First-principles data

rev-vdW-DF2 gives inward transport of atomic fluorine at the Mo<sub>3</sub>Si (110) facet terminated by silicon (the most weakly bound atom of an adsorbed layer of 10.3 F atoms/nm² (7 per cell), with the others left on the surface, from its most stable site up to 2.15 Å deep to that 2.15 to 4.3 Å deep) (remark: not checked against measurements) a ZPE-uncorrected overall barrier of 0.06 eV, a ZPE(TS) − ZPE(IS) of -0.02 eV and a pre-exponential factor at 300 °C of 6.4e+12 s⁻¹.